First-principles data

PBEsol gives YNiAl4Ge2 (space group R-3m) a volume of 18.2 Å³ per atom.

PET-OMat-S (machine-learned potential) gives MgCdZnTe3 (space group Imm2) a volume of 33.4 Å³ per atom.